monoclinic HfZrTaTe2Se4 [Cm, #8] by r²SCAN+D3(BJ) => average distance between Te and its 3 nearest neighbours 2.855 Å, average distance between Se and its 3 nearest neighbours 2.651 Å
monoclinic Al4Si4Te3Se [Pm, #6] by r²SCAN+rVV10 => average distance between Te and its 3 nearest neighbours 2.640 Å, average distance between Se and its 3 nearest neighbours 2.473 Å
NbSn2Te4Se2 [C2/m] by r²SCAN+D3(BJ) => average distance between Te and its 3 nearest neighbours 2.901 Å
monoclinic Sb2TeSe2 [C2/m, #12] by r²SCAN+D3(BJ) => average distance between Te and its 3 nearest neighbours 2.974 Å, average distance between Se and its 3 nearest neighbours 2.876 Å
NbW2S3TeSe2 [Cm] by r²SCAN+D3(BJ) => average distance between Te and its 3 nearest neighbours 2.737 Å, average distance between Se and its 3 nearest neighbours 2.561 Å
Bi4TeS5 [Pmn21] by HSE06+D3 => average distance between Te and its 3 nearest neighbours 3.083 Å
Ni2CuTe6 [C2/m] by r²SCAN+D3(BJ) => average distance between Te and its 3 nearest neighbours 2.608 Å
NbTe3 [P21/m] by r²SCAN+D3(BJ) => average distance between Te and its 3 nearest neighbours 2.879 Å